crystal	method	result
Sb impurity occupying the Si site with 1 Ti, 2 Ge and 2 Si neighbours at the interface between Si0.5Ge0.5 and amorphous Ti0.50(Si,Ge)0.50 (plane 1, site 1, wide sample 3)	r²SCAN (VASP, relaxed)	ΔE_seg (bulk reference) -0.54 eV; ΔΦ_Bn -0.0322 eV; volume increase due to the dopant 11.2 Å³
Ru (10-13) GB in a 2× supercell with S at both interstitial site 1 and the large-volume substitutional site	PET-MAD (a learned potential)	per-defect segregation energy -0.84 eV; GB expansion e_GB 0.635 angstrom
a Σ11(113) grain boundary in Rh with H in hole 1 and Si for its tight atom, in a 2-fold cell	PET-MAD (a learned potential)	per-defect segregation energy -0.155 eV; grain boundary excess energy 0.225 J/m^2; GB expansion e_GB 0.727 angstrom
a Σ5(310) grain boundary in W with B for its tight atom	PET-MAD (a learned potential)	per-defect segregation energy -2.08 eV; grain boundary excess energy 0.0493 J/m^2; GB expansion e_GB 0.470 angstrom
oxygen on a monolayer of Re on Os on Pt(111) at -2% strain	PET-MAD (a learned potential)	O adsorption energy at 1/4 ML coverage -4.26 eV; differential O adsorption energy from 1/4 to 1/2 ML -4.38 eV; differential E_ad of O (θ from 1/2 to 1 ML) -3.80 eV; frequency of the oxygen vibration normal to the surface at 1/4 ML coverage 523 cm^-1
a Σ7 twist (111) grain boundary in Cu with its roomy atom taken out and its tight atom taken out	LDA (CP2K, unrelaxed, basis: double-ζ polarised)	grain boundary specific resistivity 0.2988 fΩ m²
oxygen on W(110), after 1.5 L of O2 at 200 K	PET-MAD (a learned potential)	adsorption energy of the last O atoms added -4.90 eV; average adsorption energy E_ads per oxygen adatom -4.79 eV
Si migration along O-Si⁴⁺-O at the Si(111)/SiO2 interface (model A, around site 12, Si-O-Si angles 133° and 130°)	PET-MAD (a learned potential)	formation energy with respect to the atom in crystalline silicon 4.69 eV; migration barrier E_m 0.0876 eV